Calculated properties

With transition-state theory on rev-vdW-DF2//r2SCAN+rVV10, we obtain for the reaction O-H* + Mo(cht)(CO)3 → O-Mo(CO)3(cht·H)* (Mo(cht)(CO)3 = tricarbonyl(cycloheptatriene)molybdenum) at a full inhibitor layer of butylphosphonic acid (bound by BuPO3H2 + OH* → PC4H10O3* + H2O; 3.4 per nm²) on amorphous SiO2 surface with an OH density of 4.1 nm⁻² (1.45 nm² surface unit cell, gas-phase pressure of 10 Pa) (remark: not checked against measurements; an unconfirmed saddle; one patch of a glass that a learned potential made; the slab has a lower form; with estimated vibrations) a log10 of the surface reaction rate constant relative to the adsorbed state, k in s⁻¹, T = 250 °C of -14.2.
Calculations on an F atom (bonded to W; F-W 1.88 Å) of intact adsorbed WF6 on Ru(0001) (clean surface) (θ = 0.99 nm⁻²) with RPBE ΔSCF on r2SCAN+rVV10 geometries (remark: its lab check passed, but had no case like this) yield a binding energy of the F 1s photoemission line (zero at the Fermi level, calibrated using one measured line) of 683.41 eV.
Calculations on the fifth transition state in the aqueous cleavage of the Si-N bond of Si(NH2)2(OH)-NHSiH3 (a cluster model of silicon nitride) by water (helped by H3PO4) (3 further explicit waters, etchant at 1 mol/L, associative path; at this point: Si-O breaks) with ωB97M-V/SMD//B3LYP-D4 yield a WBI(Si–N_leaving) of 0.74, an IAO atomic charge at the Si centre of 1.79 e and an IAO-derived partial atomic charge on the N being displaced of -1.20 e.
Calculations on cubic rhodium monosilicide (No. 198) with DFT (r2SCAN) (remark: not checked against measurements) yield a squared Drude plasma energy of 2.04 eV².
Calculations on gaseous [V(OiPr)4]2 with ωB97M-V//PBE0-D3(BJ) (remark: a ground state's spin is unsure) yield an energy of the broken-symmetry singlet relative to the triplet of 0.3 kJ mol⁻¹.
With HSE06 ΔSCF on r2SCAN geometries, we obtain for vanadium substituting for Al in aluminium nitride (charge +2, atom: N with 1 V at 1.83 Å and 3 Al at 1.98 Å, 1.8 Å from the defect) (remark: such values missed their lab check) a N 1s core-level shift (CLS) referenced to the ideal bulk crystal of 1.95 eV.
Calculations on the electron-induced cleavage of a free C2F3 molecule into neutral CF2, the CF⁺ fragment ion and 2 outgoing electrons (parent molecule: trifluorovinyl radical) with B2GP-PLYP-D3(BJ)//ωB97X-D3(BJ) (remark: not checked against measurements) yield a reaction threshold energy from thermochemistry at 0 K of 12.04 eV.
With DFT (LDA), we obtain for Fe-doped polar orthorhombic Hf0.5Zr0.5O2 (Pca2₁) with Fe on 6.25% of cation sites and charge-compensating vacancies on 1.56% of O sites (fully relaxed, single Hf15Zr15Fe2O63 SQS) an average clamped static dielectric constant of 24.6, a static k value along the long a-axis at fixed strain of 20.7, a constant-strain static dielectric constant, b-axis component of 25.7 and a static dielectric constant parallel to the polarization axis c at constant strain of 27.4.
With B2GP-PLYP-D3(BJ)//ωB97X-D3(BJ), we obtain for the CuCl + H⁻ channel of DEA to gaseous CuHCl (remark: not checked against measurements) a reaction threshold energy from thermochemistry at 0 K of 0.32 eV.
With PBE0-D3(BJ)//ωB97X-D3(BJ), we obtain for the electron-impact fragmentation of MnCl(CO) gas into the cation Mn(CO)⁺ and the atomic anion Cl⁻ (remark: not checked against measurements) a reaction threshold energy from thermochemistry at 0 K of 7.56 eV.
Calculations on the vanadium self-interstitial in vanadium trialuminide (No. 139) (tetragonal D0_22-ordered, space group I4/mmm (No. 139)) with PBEsol + dilute-defect thermodynamics (remark: not checked against measurements; a host atom left its site as it relaxed; may not be converged with the cell's size) yield an effective E_f of the defect in stoichiometric material at low T of 4.89 eV.
Calculations on defect complex V_O + 2 H near the heterointerface of an amorphous HfO2 film on amorphous InGa3Zn2O8 (within non-crystalline HfO2, 2.0 Å from interface no. 1) with HISS (remark: one site in one model; includes a wider rearrangement of the stack; a lower structure may be missing; not checked against measurements) yield a total energy gain from adding 2 free H atoms, charge state +2 throughout of 3.92 eV.